First-principles data

Crystal; System; Theory; Remark; Result
Si(111), with one H on each top Si atom; etch step (*Si)GeHCl2 + H2O(g) → *SiH + GeHCl2(OH)(g) (H2O breaking the last Ge-Si back bond), 1.15 nm² cell; transition-state theory on RPBE//r2SCAN+rVV10; r2SCAN+rVV10 missed its lab check on barriers; "log10 of the forward rate per vacant site (s⁻¹) from the gas at a reactant partial pressure of 1 Torr and 25 °C -29.7; log10 of the forward rate per vacant site (s⁻¹) from the gas at a reactant partial pressure of 1 Torr and 250 °C -16.0; log10 of the forward rate per vacant site (s⁻¹) from the gas at a reactant partial pressure of 1 Torr and 600 °C -8.6"
α-cristobalite SiO2(101) with 4.9 single silanols per nm²; "reaction O-MoOCl3* + H2O → O-MoOCl2(OH)* + HCl (co-reactant's ligand exchange; following O-H* + MoOCl4 → O-MoOCl3* + HCl; the grafted Mo is bonded to one O of the surface), 1.63 nm² cell"; transition-state theory on ωB97M-V//r2SCAN+rVV10 with a CCSD(T) cluster correction; "r2SCAN+rVV10 missed its lab check on barriers; the products lie above the transition state"; "log10 of the rate in s⁻¹ per unoccupied site for gas-phase reactant at 1 Torr crossing the barrier at 100 °C 2.8; log10 of the rate in s⁻¹ per unoccupied site for gas-phase reactant at 1 Torr crossing the barrier at 200 °C 2.4; log10 of the rate in s⁻¹ per unoccupied site for gas-phase reactant at 1 Torr crossing the barrier at 300 °C 2.2; log10 of the rate in s⁻¹ per unoccupied site for gas-phase reactant at 1 Torr crossing the barrier at 400 °C 2.0; common logarithm of the rate constant in s⁻¹ for the adsorbed reactant to cross the barrier at 100 °C 2.8; common logarithm of the rate constant in s⁻¹ for the adsorbed reactant to cross the barrier at 200 °C 4.8"